First-principles data

r2SCAN+U+rVV10 run on NpTiI₆ (space group P3̄1m) finished: Ti–I nearest-neighbor distance = 2.84 Å, Np–I nearest-neighbor distance = 3.10 Å
r2SCAN+U+rVV10 run on KCdMnCl₆ (space group C2/c) finished: Mn magnetic moment = 3.79 μB